r²SCAN run on BaLa3GeN2 (Cmcm) finished: mean atomic volume = 25.4 Å³ per atom
r²SCAN run on Sr3IrO6 (R-3c) finished: mean atomic volume = 15.3 Å³ per atom
r²SCAN run on Ta4Co8Ga3Al (I4/mmm) finished: mean atomic volume = 12.9 Å³ per atom
r²SCAN run on intermetallic Ba₃Pd₂ (R3̄, #148) finished: mean atomic volume = 35.7 Å³ per atom
r²SCAN run on Bi₂CuSbO₄(TeO₃)₂ (P1̄, #2) finished: mean atomic volume = 14.7 Å³ per atom
r2SCAN+rVV10 run on silver copper aluminum fluoride Ag₄CuAl₂F₁₂ (P1̄, #2) finished: mean atomic volume = 11.9 Å³ per atom
r²SCAN run on Cs3BiO3 (P213) finished: mean atomic volume = 28.4 Å³ per atom
r²SCAN run on gallium rhodium oxide GaRhO₃ (R3̄, #148) finished: mean atomic volume = 10.2 Å³ per atom
revTPSS run on sodium tantalum niobium carbide Na₂Ta₇Nb₂C₉ (I4/mmm, #139) finished: mean atomic volume = 12.9 Å³ per atom
r²SCAN run on intermetallic W₃Al (P4/nmm, #129) finished: mean atomic volume = 15.6 Å³ per atom
HSE06+D3 run on calcium gallium telluride CaGa₂Te₄ (R3̄m, #166) finished: mean atomic volume = 31.0 Å³ per atom
r2SCAN+rVV10 run on beta-mercury(I) molybdate finished: mean atomic volume = 17.4 Å³ per atom
r²SCAN run on magnesium tantalum nitride Mg₂TaN₃ (P2₁/c, #14) finished: mean atomic volume = 10.4 Å³ per atom
r2SCAN+rVV10 run on Li₃NdOTeSe (P4/nmm, #129) finished: mean atomic volume = 19.3 Å³ per atom
r²SCAN run on sodium silver oxide NaAg₃O₄ (Pm3̄n, #223) finished: mean atomic volume = 12.7 Å³ per atom
r²SCAN run on Al₂₄SnGe₄TcO₄₈ (Cm, #8) finished: mean atomic volume = 10.1 Å³ per atom